{"compound": "HgZnSe2", "space_group": "C2/m", "method": "r2SCAN+D3(BJ)", "shortest distance from Hg to another atom [Å]": 2.698}